DFT results

| compound | symmetry | method | shear modulus [GPa] | Young's modulus of elasticity [GPa] |
|---|---|---|---|---|
| Al3LiSe14Y6 | P3 | r²SCAN | 31 | 79 |
| half-Heusler yttrium platinum antimonide | - | r²SCAN | 53 | 136 |